DFT results

Calculations on the transition state of the gas-phase oxidative addition Ir(hfac)(CO)2 + SiH2Cl2 → Ir(SiH2Cl)(hfac)Cl(CO)2 (singlet path; hfac: hexafluoroacetylacetonate) with ωB97X-D3(BJ) yield an imaginary frequency ν‡ (absolute value) of 132 1/cm and a total Hirshfeld charge of the reactant 1 fragment of 0.08 e.
With DFT-HSE06, we obtain for a defect pair of Sn incorporated on the Hf sublattice and Y incorporated on the Hf sublattice in monoclinic hafnium oxide (P21/c, no. 14) (energetically preferred configuration in each charge state) (remark: not checked against measurements) a lowest principal value of the elastic dipole tensor for q = -1, EF = E_VBM (positive = expansive) of 5.4 eV, a middle eigenvalue of the elastic dipole tensor, charge state -1, EF at the valence band maximum (positive for lattice expansion) of 8.3 eV and a P_max(q = -1, EF = E_VBM), largest eigenvalue of the elastic dipole tensor (positive = expansion) of 16.8 eV.
With HSE06 ΔSCF on r²SCAN+rVV10 geometries, we obtain for a surface O atom (bonded to 2 H and Zn; donating an H bond to O; 0.6 Å above the adsorbate-free surface's top heavy atom) beside intact adsorbed CO2 on hydroxylated wurtzite ZnO(0001), with 5.6 bridging OH per nm² (coverage 0.92 per nm²) (remark: the slab has an unscreened polarization field; the slab's own field lowers the top's lines by roughly 0.2 eV against the substrate's; a bond of the surface opens) an O 1s BE (vs. E_vac of the adsorbate-free surface, one-point calibration to experiment) of 536.54 eV and an EB(O 1s) − EB(substrate O 1s) of 3.42 eV.
Calculations on the intermediate in the aqueous cleavage of the Si-O bond of Si(CH2CH2CF3)(CH3)2-OSiH3 (a cluster model of a silylated oxide or low-k film) by acid hydrolysis with H3O⁺ (3 further explicit waters, etchant at 1 mol/L, associative path; at this point: adduct) with B3LYP-D4/C-PCM yield a r(Si–O_leaving) of 2.017 angstrom.
Calculations on a Si vacancy near the interface of SiO2 on Si0.75Ge0.25(001) strained to Si (3.5 Å into the Si0.75Ge0.25 from interface 1, at a site bonded to 1 Ge + 3 Si) with HISS (remark: one site in one model; a nearby site is lower; a lower state of another sort isn't counted; includes a wider rearrangement of the stack; not converged with the cell's size; the same calculation in HSE06 missed its lab check) yield a U_eff = E(q+1) + E(q−1) − 2E(q) at q = 0 of 0.86 eV and a U_eff = E(q+1) + E(q−1) − 2E(q) at q = -1 of 0.50 eV.
Calculations on vacancy-mediated Sc diffusion in Nb4N3 (I4/mmm, no. 139) (substitutional on the Nb site, paired with V_Nb) with optB86b-vdW on r²SCAN geometries (remark: the same calculation in r2SCAN missed its lab check) yield an Ea for diffusion at constant cv of 3.65 eV.
Calculations on the Si(OH)2F-OSi(OH)3 cluster model of SiO2 at the second transition state of HF-mediated Si–O bond hydrolysis in water (3 further explicit waters, etchant at 1 mol/L, associative path; at this point: H transfer) with B3LYP-D4/C-PCM yield a r(Si–O_leaving) of 1.843 angstrom and an imaginary frequency (absolute value) of 531 1/cm.
Calculations on amorphous In-Ga-Zn-O (In:Ga:Zn = 5:1:3) (free of defects) with r²SCAN with semicore states (remark: such values missed their lab check, which had only other elements; a learned potential made the glass) yield a mean absolute ¹¹⁵In quadrupolar coupling constant C_Q averaged over 6 quenched samples of 213 MHz, a mean ¹¹⁵In NQCC magnitude (C_Q, lowest of 6 quenched configurations) of 195 MHz, a mean absolute ¹¹⁵In quadrupolar coupling constant C_Q (maximum of 6 quenched samples) of 223 MHz and a 1σ scatter of the mean quadrupole coupling constant magnitude C_Q of ¹¹⁵In over 6 quenched samples of 10 MHz.
Calculations on the reaction H2O* + Cl* → HCl* + OH* on Ru(0001) precovered with 5.9 Cl per nm² (1.02 nm² cell) with rev-vdW-DF2 (remark: this method missed its lab check on clean surfaces' barriers; the clean surface's value is doubtful) yield a change in apparent activation energy relative to the clean surface, both measured from the gas phase of 0.40 eV.
Calculations on a defect pair of Zr incorporated on the Si sublattice and an O interstitial in alpha-quartz silica (P3221, no. 154) (charge -1, spin 1/2, about C1 symmetry, nucleus: Si with 4 O at 1.59 to 1.63 Å, 2.92 Å from the atom with the most spin) with DD-PBE0 on HSE06 geometries yield a site spin magnetisation (Voronoi-cell integration) of -0.001 electrons.
Calculations on the reaction Mg (adatom) + Al (top layer) → Mg (top layer) + Al (adatom) (an adatom's exchange into the top layer) on clean AlAs(110) (1.36 nm² cell) with HSE06-D3(BJ)//r²SCAN+rVV10 (remark: not checked against measurements) yield an energy change of the reaction of 0.14 eV.
With PBEsol on r²SCAN+rVV10 geometries, we obtain for a slab model of the monoclinic ZrO2 (-111) surface (P21/c, free-standing, 6 cation layers) (bare, 1 Y_Zr and 1 H_i per 44 Å² cell, dopant sites in the first subsurface cation layer) (remark: the same calculation in r2SCAN+rVV10 missed its lab check) an E_seg (vs. film center, negative = favorable) of 0.017 eV per Y.